At the r²SCAN+rVV10 level, the reaction Ru(tmm)(CO)3 → Ru(tmm)(CO)2* + CO* (Ru(tmm)(CO)3 = tricarbonyl(trimethylenemethane)ruthenium) at a full inhibitor layer of (dimethylamino)trimethylsilane (bound by SiMe3(NMe2) → SiC3H9* + C2H6N*; 1.1 per nm²), less one molecule per cell, on Ru(0001) with O adatoms occupying 25% of the hcp hollow sites in a (2×2) array (1.76 nm² supercell) shows a Bader charge on the reacting C atom in the transition state of 0.80 e.